DFT (PBEsol) gives ordered Na<sub>2</sub>S<sub>0.5</sub>Se<sub>0.5</sub> [P4/mmm, #123] a mean electron mass of 0.25 electron masses.
DFT (PBEsol) gives Ni<sub>2</sub>AuAg [Pmm2, #25] (uniaxial strain ∥ [100]: -3%) a volume of 13.7 Å³ per atom.